When a Ga atom (bonded to 4 O; 3.87 Å from the defect) (the higher in coupling of 2 such) at an O vacancy (charge +2; the missing O was bonded to 3 Ga; nearest metals Ga at 1.8 Å, Ga at 1.9 Å, Ga at 3.3 Å, Ga at 3.5 Å and Ga at 3.6 Å) in amorphous In-Ga-O with In:Ga = 1:5 is calculated with HSE06 on r2SCAN geometries (remark: such values missed their lab check; a learned potential made the glass; includes a lasting rearrangement of the glass), the gallium-71 quadrupolar coupling C_Q is -9.2 MHz.
We ran HSE06 on r2SCAN+rVV10 geometries on Zn substituting for Ga at the 180° domain wall on (21$\bar{3}$0) in wurtzite GaN (IDB*-type boundary kinked every 2½ cells, advancing by displacement of its kinks, defect in the -1 charge state, 87 Å² of wall per defect) (remark: not checked against measurements; uncorrected for its images' field, which can attract the wall) and found that its domain-wall binding energy of the defect (positive = bound) is 0.050 eV and its abs(ΔE) between the two domains is 0.001 eV.
We ran r2SCAN with half a core hole on an O atom (neighbours Ga at 1.93 Å (which has 4 O), In at 2.17 Å (5 O), In at 2.25 Å (5 O), In at 2.37 Å (6 O)) in amorphous In-Ga oxide (In:Ga = 1:2) (defect-free, quenched sample 4, 1 eV broadening, energy scale calibrated to ZnO's measured peak) (remark: such values missed their lab check; a learned potential made the glass) and found that its oxygen K-edge photoabsorption onset (defined by σ reaching 0.25 Mb) is 532.08 eV, its intensity-weighted mean energy of the O K-edge absorption (528–548 eV) is 538.31 eV, its O K-edge XANES peak energy (peak 1 of 2) is 533.7 eV and its E$_{peak}$ (O K-edge XAS, 2nd of 2 peaks) is 538.3 eV.
We ran r2SCAN on r2SCAN+rVV10 geometries on an N atom (bonded to 2 C and Si) of intact adsorbed SiMe2(NMe2)2 on clean Cu$_{2}$O(111) (areal coverage of 0.81 per square nanometer) (remark: another termination may be more stable; the surface is metastable, as it has a lower form) and found that its Bader effective charge of nitrogen in the ground state is -1.55 e, its final-state Bader charge of N, including the core-hole charge is -1.33 e and its Bader electron gain ΔN of the adsorbate in response to core ionization (overestimates the transferred charge) is 0.13.
We ran HSE06 on Be$_{Ga}$–V$_{As}$ in CuAu-I ordered In$_{0.5}$Ga$_{0.5}$As (space group P$\bar{4}$m2, no. 115) (alloy with ordered site occupancies, energetically preferred defect structure taken separately for each charge) (remark: a charge isn't stable at this strain; not checked against measurements) and found that its (+2/0) charge transition level above the VBM at -1.5% hydrostatic volume change is -0.031 eV, its ε(+2/0) − E$_{VBM}$ at -2% biaxial (001) strain is -0.180 eV and its Fermi level above E$_{V}$ at which the stable charge state changes between +2 and 0, for the lowest-energy defect orientation at -1% strain under uniaxial stress along [100], indexed on the tetragonal cell is -0.045 eV.
We ran RPBE ΔSCF on r2SCAN+rVV10 geometries on a surface Co atom (bonded to 9 Co, and to C of the adsorbate; 0.1 Å above the adsorbate-free surface's top heavy atom; one of 3 alike) beside reacted AlHMe2 (split into CH3Al (on Co), H (on Co) and CH3 (on Co)) on bare Co(0001) (coverage 1.19 per nm²) (remark: its lab check passed, but had no case like this; other products may be lower; about the mean of a spin-split line) and found that its binding energy offset of the cobalt 2p3/2 photoemission peak from the substrate's own peak is -0.11 eV.
When an O atom (neighbours Zn at 1.92 Å (which has 4 O), Zn at 1.94 Å (4 O), Zn at 1.96 Å (4 O), Zn at 2.25 Å (5 O)) in amorphous In-Zn-O with In:Zn = 1:3 (lower-energy rearrangement of defect-free quenched sample 5, with a broadening of 1 eV, photon energies calibrated to the peak measured for ZnO) is calculated with LAK with a full core hole on r2SCAN geometries (remark: such values missed their lab check; a learned potential made the glass), the oxygen K-edge photoabsorption onset (defined by σ reaching 0.25 Mb) is 531.80 eV, the intensity-weighted mean energy of the O K-edge absorption (528–548 eV) is 538.67 eV, the O K-edge XANES peak energy (peak 1 of 3) is 534.4 eV, the E$_{peak}$ (O K-edge XAS, 2nd of 3 peaks) is 541.9 eV and the oxygen K-edge NEXAFS peak position (3rd peak out of 3) is 546.9 eV.
When the gas-phase ion-pair formation e⁻ + NbF5(NCMe) → NbF4(NCMe)⁺ + F⁻ + e⁻ (NCMe: acetonitrile) is calculated with r2SCAN-D4//ωB97X-D3(BJ) (remark: not checked against measurements), the E$_{th}$ (thermochemical, 0 K) is 8.83 eV.
We ran r2SCAN+rVV10 on the reaction B-N + HCl → B-Cl + H-N of one molecule with one B-N bond in sp²-bonded amorphous phase of BN (single typical site: bond length 1.44 Å, B under attack with 3 N neighbors, departing N with 3 B neighbors and angles to the bond of 110° and 119°) (remark: the glass is a bond-switching model) and found that its zero-point energy correction to the pre-reaction complex energy (relative to the free gas and the empty glass) is 0.07 eV and its zero-point vibrational energy correction to the reaction energy (isolated molecule and bare glass as reactants) is 0.17 eV.
When the removal of one surface atom as CF(g) on initially bare diamond(100), with symmetric dimers (2×1), after adsorbing 4.0 HF per nm² (periodic surface cell, 1.01 nm² in area) is calculated with r2SCAN+rVV10 (remark: not checked against measurements; an upper bound; its electronic state is in doubt; r2SCAN+rVV10's magnetism here may be an artefact), the lowest removal energy found among the sites, with any ligands supplied by the surface is 8.41 eV.
We ran r2SCAN+rVV10 on the reaction W(CO)6 → W(CO)5* + CO* (dissociative adsorption) on bare Ir(111) (1.02 nm² cell) (remark: other bonds change too) and found that its ZPE correction to E$_{a}$ (initial state of the path as reference) is -0.01 eV, its zero-point vibrational contribution to the energy of the activated complex, relative to the separated reactants is -0.01 eV and its zero-point vibrational contribution to the energy of reaction, with the separated reactants as the zero of energy and the product as the final state is 0.00 eV.
When a surface O atom (bonded to 2 Al, and to W of the adsorbate; 0.1 Å below the adsorbate-free surface's top heavy atom) beside reacted WF6 (split into F5W (on Al and O) and F (on Al)) on clean amorphous Al$_{2}$O$_{3}$ (areal coverage of 0.90 per square nanometer) is calculated with r2SCAN on r2SCAN+rVV10 geometries (remark: one small patch, and a learned potential made the glass; other products may be lower), the Bader effective charge of oxygen in the ground state is -1.34 e and the final-state Bader charge of O, including the core-hole charge is -0.83 e.
When the reaction SnH3* → SnH2* + H* (decomposition of an adsorbed fragment; the group's H moves to a surface Si atom that is three or more bonds from its site, and its Sn atom bonds to a surface Si atom that is two bonds from its site) at the two atoms of one dimer (Si-SnH3 and Si-H) on Si$_{0.5}$Ge$_{0.5}$(001)-(2×1) at the Si in-plane lattice parameter (ε = −2.0%), otherwise clean (slab model with a 2.36 nm² lateral cell) is calculated with HSE06-D3(BJ)//r2SCAN+rVV10 (remark: not checked against measurements; a state with two lone dangling bonds may have a lower, spin-polarized form; one random arrangement of the alloy), the ΔE$_{rxn}$ is -0.99 eV.
When the reaction MoCp(CO)2(NO)* → MoCp(CO)(NO)* + CO* on Mo(321) precovered with 10.8 NH per nm² (1.67 nm² cell) is calculated with RPBE//rev-vdW-DF2 (remark: the surface itself rearranges; an adsorbed state may be short-lived; it may split as it lands; the saddle has no imaginary mode on a rigid slab; an earlier saddle may be higher), the activation energy from the adsorbed reactant is 1.48 eV.
When Al on Ga's site near the interface of amorphous Al2O3 on amorphous InGa3Zn2O8 (2.1 Å into the amorphous InGa3Zn2O8 from interface 1, at a site bonded to 4 O) is calculated with TASK (remark: one site in one model; shallow levels aren't counted), the stable charge state q for any E$_{F}$ in the a-InGa$_{3}$Zn$_{2}$O$_{8}$ gap is 0.00 e.
We ran r2SCAN+rVV10 on polar orthorhombic Hf$_{0.5}$Zr$_{0.5}$O$_{2}$ with both Si substitution (3.12% of cation sites) and uncompensated O-site vacancies (3.12% of O sites) (zero stress, single Zr$_{16}$Hf$_{15}$SiO$_{62}$ SQS, homogeneous polarization switching via Pbcm, O ions crossing the cation planes) and found that its mean anion shift relative to the cation sublattice is 0.704 Å and its effective anion charge averaged over the switching path is -2.10 e.
When aqueous Si-N scission of Si(NH$_{2}$)$_{2}$(OH)-NH$_{2}$ (SiN cluster model) by 2 HF (with 3 extra waters treated explicitly, 1 mol L⁻¹ preassembled etchant, via an associative path other than the lowest path identified) is calculated with LC-ωPBE-D3(BJ)/SMD//B3LYP-D4 (remark: this method missed its lab check; ωB97M-V's Si-N barriers are far below those from measured etch rates), the overall free-energy barrier ΔG‡ (25 °C, largest climb from the reactants or any earlier minimum) is 49.9 kJ mol⁻¹.
We ran harmonic transition-state theory on r2SCAN+rVV10//rev-vdW-DF2 on the ligand-loss step in which adsorbed Al(CH$_{3}$CH(CH$_{2}$)CH$_{3}$)(Cp) sheds its Cp ring, which stays adsorbed, leaving Al(CH$_{3}$CH(CH$_{2}$)CH$_{3}$)*, on the Ni$_{2}$Al$_{3}$(10$\bar{1}$1) surface terminated by Al (remark: the same calculation in rev-vdW-DF2 missed its lab check on barriers; no saddle, as the path falls straight to the products) and found that its log10 of the forward rate constant in s⁻¹ at 200 °C is 10.4, its log10 of the forward rate constant in s⁻¹ at 300 °C is 11.0, its log10 of the forward rate constant in s⁻¹ at 400 °C is 11.4 and its log10 of the reverse rate constant in s⁻¹ at 300 °C, per site at unit coverages is 3.3.
When an O atom (bonded to 3 In at 2.14 to 2.21 Å) in In-Ga-Zn oxide (amorphous, 10:1:1 metal atomic ratio) (pristine, quenched model 7) is calculated with HSE06 on r2SCAN geometries (remark: such values missed their lab check; a learned potential made the glass), the ¹⁷O quadrupolar coupling constant C_Q is 2.47 MHz.
We ran DD-PBE0 on HSE06 geometries on Cd$_{Ga}$–Zn$_{Ga}$ in wurtzite gallium nitride (charge -1, spin 1/2, about C1 symmetry, nucleus: Ga with 4 N at 1.92 to 1.95 Å, 1.92 Å from the atom with the most spin) and found that its ⁶⁹Ga nuclear quadrupole coupling eQV_zz/h is 5.18 MHz and its Voronoi spin population of the atom is -0.003 electrons.
We ran optB88-vdW on rev-vdW-DF2 geometries on an ordered monolayer of the carboxylic acid C12H25NO2 (R-COOH → RCOO* + H*, R = 11-aminoundecyl, H* on a surface anion) on adsorbate-free rutile-type SnO$_{2}$(110) (grafting density 3.11 molecules/nm², 2 per simulation cell) (remark: this kind of calculation missed its lab check; sensitive to the slab's thickness; such changes were mostly too negative) and found that its coating-induced work function change Δφ from the vacuum level shift under flat-band conditions is -2.50 eV.
When a defect-free single crystal of face-centered cubic Cu ((22$\bar{1}$) planes pulled apart along their normal at 0 K, in-plane lattice constrained, no shear, smallest repeat cell with slip ruled out, positive for tension) is calculated with RPBE, the stress along the loading direction at 30% strain is 17.0 GPa and the stress along the loading direction at 33% strain is 16.4 GPa.
When the Bi$_{Y}$ defect in cubic yttrium oxide (Y site, CN = 6 (O), d$_{avg}$ = 2.28 Å, M = 0 μB (q = -2), 1 μB (q = -3), metastable at q = -3) is calculated with HISS (remark: one charge is never the lowest (negative U); the host also self-traps holes; such values missed their lab check), the photon energy of vertical emission on hole capture at charge -3, if radiative is 4.74 eV.
When SiH$_{4}$ on Si-terminated C54 TiSi$_{2}$(111) with preadsorbed CH$_{3}$ (10.3 nm⁻²) (slab area 1.36 × 10⁻¹⁴ cm² per cell) is calculated with rev-vdW-DF2 (remark: this method missed its lab check on clean surfaces; the surface itself rearranges; a pose with a barely broken bond is lower; an adsorbed state may be short-lived; the layer has a lower arrangement that the search missed; may include a further rebuilding of the surface), the ΔE$_{ads}$ relative to the clean surface (positive = weaker adsorption) is -0.03 eV.